Simulation summary

Formula  Symmetry  Functional  Formation energy [eV atom⁻¹]
Y2CI2  P-3m1  r2SCAN+D4  -1.20
Sc5MgCoRu  Cm  r²SCAN  -0.18
MgSc2O4  Imma  r²SCAN  -3.53
LiTaOF4  P1  r²SCAN  -3.38
Ba3I2F4  I4/mmm  r²SCAN  -3.52
D022 TaPt3  I4/mmm  r²SCAN  -0.76
Li2Th5As2O8  I4/mmm  r²SCAN  -3.33
Ce2AsON  I-4m2  r²SCAN  -2.25
Ca3Pd3H2  P4/mmm  r²SCAN  -0.64
Sr3Ca2Ge3  I4cm  r²SCAN  -0.67
SrPd2Cd2  I4/mmm  r²SCAN  -0.44
ZrIrGe  Pnma  r²SCAN  -0.97
Hg2Zn2(SO4)3  C2/c  r²SCAN  -1.34
BiSeBr  Pmn21  r2SCAN+rVV10  -0.59
SnCl3  C2  r2SCAN+rVV10  -1.18
GeTe3I2  P-3m1  optB86b-vdW  -0.12
LaBiO3  P3m1  r²SCAN  -2.47
RbCu3Te2  C2/m  r²SCAN  -0.40
Sr3Au2  R-3  PBEsol  -0.63
KAgSe  P4/nmm  HSE06  -0.78
Li2NiSn2  I41/amd  r²SCAN  -0.34
Cs3BeI5  I4/mcm  r2SCAN+rVV10  -1.45
NiThF6  R-3  r2SCAN+U  -3.53
BaIn2Sb2  R3m  r2SCAN+rVV10  -0.64
Cd3SnTe  P3m1  r2SCAN+rVV10  -0.07
NbMo2NiB3  Cmcm  r2SCAN+rVV10  -0.62
Sr2HoSbO6  P21/c  r²SCAN  -2.97
YbMgGaH  P4/nmm  PBE  -0.36
RbNbS2  R3m  r²SCAN  -1.34
NaIrTe2  R-3m  r2SCAN+rVV10  -0.54
KMnP  P4/nmm  r2SCAN+rVV10  -0.70
Pb2TiO4  Imm2  vdW-DF-cx  -2.03